{"compound": "Si vacancy on the Si termination of B20-phase RhSi(110)", "system": "most stable bulk-truncated termination", "method": "PBEsol + transition-state theory with r2SCAN vibrations", "remark": "the same calculation in r2SCAN missed its lab check on pure metals' adatoms", "log10 of the defect's own diffusion coefficient in cm²/s at 300 °C (along [001])": -17.1, "log10 of the surface mass-transport diffusivity δD in cm³/s at 100 °C (along [001], stoichiometric crystal)": -43.2, "log10 of the surface mass-transport diffusivity δD in cm³/s at 300 °C (along [001], stoichiometric crystal)": -31.6, "log10 of the surface mass-transport diffusivity δD in cm³/s at 400 °C (along [001], stoichiometric crystal)": -28.4}
{"compound": "Ti adatom on C49 TiSi2(001) (Si/Ti-terminated)", "system": "unreconstructed surface", "method": "PBEsol + transition-state theory with r2SCAN vibrations", "remark": "the same calculation in r2SCAN missed its lab check on pure metals' adatoms; its lowest form is Ti on Si's site plus Si adatom; uses lower magnetic states in which it wasn't relaxed; this ideal face wouldn't be stable in equilibrium", "log10 of the defect's own diffusion coefficient in cm²/s at 300 °C (along [100])": -13.7, "log10 of the surface mass-transport diffusivity δD in cm³/s at 100 °C (along [100], stoichiometric crystal)": -48.7, "log10 of the surface mass-transport diffusivity δD in cm³/s at 300 °C (along [100], stoichiometric crystal)": -34.9, "log10 of the surface mass-transport diffusivity δD in cm³/s at 400 °C (along [100], stoichiometric crystal)": -31.0}